crystal; space group; case; functional; remark; result
zinc-blende AlP; F-43m; Ta on Al's site, charge +2, no free-carrier scattering, 1e20 defects/cm³; HSE06 (partly with r2SCAN force constants) + T-matrix and Boltzmann transport; "the same calculation in r2SCAN missed its lab check on dopants that give free carriers; from a small supercell, whose images affect the defect strongly"; lattice thermal conductivity κ_L at room temperature in the mass-only approximation for defect scattering 40.2 W/(m K)
aluminum nitride (AlN); -; Ag-for-Al substitution (Ag_Al), 1 × 10^20 defects per cm^3, each with charge +1 and 3 unpaired electrons, no scattering by free carriers, mean over crystal directions; PBEsol (partly with r2SCAN force constants) + T-matrix and Boltzmann transport; "the same calculation in r2SCAN missed its lab check on dopants that give free carriers; leaves out scattering by the defect's spin or reorientation; from a small supercell, whose images affect the defect strongly"; lattice thermal conductivity κ_L at room temperature in the mass-only approximation for defect scattering 136 W/(m K)
bixbyite In2O3; Ia-3; Zn on In's site, C2-symmetric In site, neutral, 1 unpaired electron; PBEsol (partly with r2SCAN force constants) + T-matrix and Boltzmann transport; "the same calculation in r2SCAN missed its lab check; leaves out scattering by the defect's spin or reorientation; the change in the bonds probably reaches beyond the atoms calculated; sensitive to a small gap between the defect's levels"; "κ_ph (T = 300 K, n_def = 1 × 10¹⁷ cm⁻³) 12.8 W/(m K); κ_lat(300 K) at a defect concentration of 1×10¹⁸ cm⁻³ 12.8 W/(m K); lattice thermal conductivity κ_l (300 K, 1e19 defects/cm³) 12.7 W/(m K); κ_ph (T = 300 K, N_def = 1 × 10²⁰ cm⁻³) 11.8 W/(m K); phononic thermal conductivity at room temperature with 1 × 10²¹ defects per cubic centimetre 8.33 W/(m K)"
4H-SiC; -; Ca-for-C substitution (Ca_C), 4H, h-site C, charge +3, 1 unpaired electron, Ca off-site, no free-carrier scattering, 1×10²⁰ cm⁻³, direction-averaged; r2SCAN + T-matrix and Boltzmann transport; "this method missed its lab check on dopants that give free carriers; the defect's scattering is probably a little low; leaves out scattering by the defect's spin or reorientation; may not be converged in the phonon mesh; rough, as its electronic state depends on the k-points"; "phonon thermal conductivity at room temperature with mean free paths limited to 20 nm by boundary scattering 21.2 W/(m K); phonon thermal conductivity at room temperature with mean free paths limited to 100 nm by boundary scattering 39.9 W/(m K); phonon thermal conductivity at room temperature with mean free paths limited to 1000 nm by boundary scattering 63.1 W/(m K)"
monoclinic HfO2; P21/c; Mn on Hf's site, charge -2, 5 unpaired electrons, no free-carrier scattering, 1e20 defects/cm³, averaged over directions; PBEsol (partly with r2SCAN force constants) + T-matrix and Boltzmann transport; "the same calculation in r2SCAN missed its lab check on dopants that give free carriers; the defect's scattering is probably a little low; leaves out scattering by the defect's spin or reorientation; the host's anharmonic force constants fit less well than usual"; lattice thermal conductivity κ_L at room temperature including only the force-constant perturbation of the defect 10.2 W/(m K)
diamond (C); -; Mo on a lattice site (Mo_C), defect charge +2, Mo in a relaxed off-site position, scattering by free carriers excluded; r2SCAN + T-matrix and Boltzmann transport; "this method missed its lab check on dopants that give free carriers; rough, as it's largely extrapolated to long waves"; phononic thermal conductivity at room temperature with 1 × 10²¹ defects per cubic centimetre 115 W/(m K)
diamond cubic Si; Fd-3m; Sr on Si's site, charge +1, 1 unpaired electron, Sr relaxed off the site, no free-carrier scattering, 1e20 defects/cm³; PBEsol (partly with r2SCAN force constants) + T-matrix and Boltzmann transport; "the same calculation in r2SCAN missed its lab check on dopants that give free carriers; leaves out scattering by the defect's spin or reorientation; rough, as its spin state depends on the k-points; rough, as an atom is too loosely held to be harmonic; rough, as it relaxed to another structure than r2SCAN's; that move may be an artifact of one k-point; sensitive to a small gap between the defect's levels"; "phonon thermal conductivity at room temperature with mean free paths limited to 20 nm by boundary scattering 9.07 W/(m K); phonon thermal conductivity at room temperature with mean free paths limited to 100 nm by boundary scattering 13.9 W/(m K); phonon thermal conductivity at room temperature with mean free paths limited to 1000 nm by boundary scattering 18.0 W/(m K)"
zinc blende BN; -; H-for-N substitution (H_N), charge-neutral defect, H displaced from the lattice site after relaxation; r2SCAN + T-matrix and Boltzmann transport; this method missed its lab check; "κ_ph (T = 300 K, n_def = 1 × 10¹⁷ cm⁻³) 810 W/(m K); κ_lat(300 K) at a defect concentration of 1×10¹⁸ cm⁻³ 774 W/(m K); lattice thermal conductivity κ_l (300 K, 1e19 defects/cm³) 599 W/(m K); κ_ph (T = 300 K, N_def = 1 × 10²⁰ cm⁻³) 280 W/(m K); phononic thermal conductivity at room temperature with 1 × 10²¹ defects per cubic centimetre 89.3 W/(m K)"
rhombohedral zinc indium gallium oxide (ZnInGaO4); R3m; Si-for-O substitution (Si_O), ordered supercell, O site with 1 Zn + 3 In neighbours, charge state +4, Si relaxed off-site (interstitial–vacancy-like), free-carrier scattering excluded, 1×10²⁰ defects cm⁻³; r2SCAN + T-matrix and Boltzmann transport; "this method missed its lab check on dopants that give free carriers; the defect's scattering is probably a little low; the real, disordered material conducts heat much less well; rough, as an atom is too loosely held to be harmonic"; "κ_lat perpendicular to c at room temperature 12.4 W/(m K); c-axis lattice thermal conductivity κ_L at room temperature 9.22 W/(m K)"
gallium nitride (GaN); -; Fe interstitial defect (Fe_i), 1 × 10^20 defects per cm^3, each with charge +1 and 3 unpaired electrons, no scattering by free carriers, mean over crystal directions; r2SCAN + T-matrix and Boltzmann transport; "this method missed its lab check on dopants that give free carriers; the defect's scattering is probably a little low; leaves out scattering by the defect's spin or reorientation"; κ_L (300 K, massless defect, IFC perturbation only) 107 W/(m K)
indium phosphide (InP); -; B-for-P substitution (B_P), 1×10^20 uncharged defects per cm³, each with 2 unpaired electrons; HSE06 (partly with r2SCAN force constants) + T-matrix and Boltzmann transport; "the same calculation in r2SCAN missed its lab check; leaves out scattering by the defect's spin or reorientation; rough, as its electronic state depends on the k-points"; "lattice thermal conductivity κ_L at room temperature in the mass-only approximation for defect scattering 67.4 W/(m K); lattice thermal conductivity κ_L at room temperature including only the force-constant perturbation of the defect 16.5 W/(m K)"
zinc-blende BP; -; B-site Cu, charge -2, no free-carrier scattering; HSE06 (partly with r2SCAN force constants) + T-matrix and Boltzmann transport; "the same calculation in r2SCAN missed its lab check on dopants that give free carriers; from a small supercell, whose images affect the defect strongly"; "κ_ph (T = 300 K, n_def = 1 × 10¹⁷ cm⁻³) 530 W/(m K); κ_lat(300 K) at a defect concentration of 1×10¹⁸ cm⁻³ 492 W/(m K); lattice thermal conductivity κ_l (300 K, 1e19 defects/cm³) 361 W/(m K); κ_ph (T = 300 K, N_def = 1 × 10²⁰ cm⁻³) 169 W/(m K); phononic thermal conductivity at room temperature with 1 × 10²¹ defects per cubic centimetre 57.8 W/(m K)"
monoclinic Ga2O3; -; C-for-O substitution (C_O), threefold O site with two tetrahedral Ga neighbors, charge -1, 1 unpaired electron(s), no free-carrier scattering, 1×10²⁰ cm⁻³, direction-averaged; PBEsol (partly with r2SCAN force constants) + T-matrix and Boltzmann transport; "the same calculation in r2SCAN missed its lab check on dopants that give free carriers; leaves out scattering by the defect's spin or reorientation"; lattice thermal conductivity κ_L at room temperature in the mass-only approximation for defect scattering 16.9 W/(m K)
zinc-blende GaAs; F-43m; interstitial Cl, charge +1, no free-carrier scattering, 1e20 defects/cm³; r2SCAN + T-matrix and Boltzmann transport; "this method missed its lab check on dopants that give free carriers; the defect's scattering is probably a little low; rough, as an atom is too loosely held to be harmonic"; "phonon thermal conductivity at room temperature with mean free paths limited to 20 nm by boundary scattering 5.41 W/(m K); phonon thermal conductivity at room temperature with mean free paths limited to 100 nm by boundary scattering 10.1 W/(m K); phonon thermal conductivity at room temperature with mean free paths limited to 1000 nm by boundary scattering 16.0 W/(m K)"
β-Si3N4; -; Zn interstitial defect (Zn_i), neutral, defect concentration 1 × 10²⁰ cm⁻³; r2SCAN + T-matrix and Boltzmann transport; "this method missed its lab check; this method makes the pure crystal's conductivity far too high; rough, as an atom is too loosely held to be harmonic"; "κ_lat perpendicular to c at room temperature 82.8 W/(m K); c-axis lattice thermal conductivity κ_L at room temperature 185 W/(m K)"
wurtzite ZnO; P63mc; Ce on Zn's site, charge +2, no free-carrier scattering, 1e20 defects/cm³; HSE06 (partly with r2SCAN force constants) + T-matrix and Boltzmann transport; "the same calculation in r2SCAN missed its lab check on dopants that give free carriers; the defect's scattering is probably a little low"; "κ_lat perpendicular to c at room temperature 24.7 W/(m K); c-axis lattice thermal conductivity κ_L at room temperature 23.9 W/(m K)"
indium arsenide (InAs); -; Al interstitial defect (Al_i), defects of charge +3, ignoring scattering from mobile carriers; PBEsol (partly with r2SCAN force constants) + T-matrix and Boltzmann transport; "the same calculation in r2SCAN missed its lab check on dopants that give free carriers; the defect's scattering is probably a little low; the host's gap nearly or wholly closes in this functional"; "κ_ph (T = 300 K, n_def = 1 × 10¹⁷ cm⁻³) 20.8 W/(m K); κ_lat(300 K) at a defect concentration of 1×10¹⁸ cm⁻³ 20.4 W/(m K); lattice thermal conductivity κ_l (300 K, 1e19 defects/cm³) 18.1 W/(m K); κ_ph (T = 300 K, N_def = 1 × 10²⁰ cm⁻³) 11.6 W/(m K); phononic thermal conductivity at room temperature with 1 × 10²¹ defects per cubic centimetre 5.81 W/(m K)"
aluminum antimonide (AlSb); -; Fe-for-Al substitution (Fe_Al), 1 × 10^20 defects per cm^3, each with charge -1 and 4 unpaired electrons, no phonon scattering by free carriers; r2SCAN + T-matrix and Boltzmann transport; "this method missed its lab check on dopants that give free carriers; leaves out scattering by the defect's spin or reorientation"; lattice thermal conductivity κ_L at room temperature in the mass-only approximation for defect scattering 54.4 W/(m K)
gallium antimonide (GaSb); -; Co-for-Ga substitution (Co_Ga), q = -1, 2S = 3, no scattering by free electrons or holes; PBEsol (partly with r2SCAN force constants) + T-matrix and Boltzmann transport; "the same calculation in r2SCAN missed its lab check on dopants that give free carriers; the defect's scattering is probably a little low; leaves out scattering by the defect's spin or reorientation; the host's gap nearly or wholly closes in this functional"; "κ_ph (T = 300 K, n_def = 1 × 10¹⁷ cm⁻³) 29.9 W/(m K); κ_lat(300 K) at a defect concentration of 1×10¹⁸ cm⁻³ 29.9 W/(m K); lattice thermal conductivity κ_l (300 K, 1e19 defects/cm³) 29.0 W/(m K); κ_ph (T = 300 K, N_def = 1 × 10²⁰ cm⁻³) 23.8 W/(m K); phononic thermal conductivity at room temperature with 1 × 10²¹ defects per cubic centimetre 13.0 W/(m K)"
zinc telluride (ZnTe); -; Sn-for-Te substitution (Sn_Te), defects of charge -2, ignoring scattering from mobile carriers; r2SCAN + T-matrix and Boltzmann transport; "this method missed its lab check on dopants that give free carriers; the defect's scattering is probably a little low; the change in the bonds probably reaches beyond the atoms calculated"; "κ_ph (T = 300 K, n_def = 1 × 10¹⁷ cm⁻³) 18.1 W/(m K); κ_lat(300 K) at a defect concentration of 1×10¹⁸ cm⁻³ 18.0 W/(m K); lattice thermal conductivity κ_l (300 K, 1e19 defects/cm³) 17.4 W/(m K); κ_ph (T = 300 K, N_def = 1 × 10²⁰ cm⁻³) 13.7 W/(m K); phononic thermal conductivity at room temperature with 1 × 10²¹ defects per cubic centimetre 6.51 W/(m K)"
MgO; Fm-3m; Sb on Mg's site, charge -1, no free-carrier scattering; r2SCAN + T-matrix and Boltzmann transport; "this method missed its lab check on dopants that give free carriers; the defect's scattering is probably a little low; may not be converged in the phonon mesh"; "κ_ph (T = 300 K, n_def = 1 × 10¹⁷ cm⁻³) 53.5 W/(m K); κ_lat(300 K) at a defect concentration of 1×10¹⁸ cm⁻³ 51.8 W/(m K); lattice thermal conductivity κ_l (300 K, 1e19 defects/cm³) 44.7 W/(m K); κ_ph (T = 300 K, N_def = 1 × 10²⁰ cm⁻³) 24.4 W/(m K); phononic thermal conductivity at room temperature with 1 × 10²¹ defects per cubic centimetre 6.47 W/(m K)"
rutile SnO2; P42/mnm; C on O's site, charge -1, 1 unpaired electron, no free-carrier scattering, 1e20 defects/cm³, averaged over directions; r2SCAN + T-matrix and Boltzmann transport; "this method missed its lab check on dopants that give free carriers; leaves out scattering by the defect's spin or reorientation"; lattice thermal conductivity κ_L at room temperature in the mass-only approximation for defect scattering 47.0 W/(m K)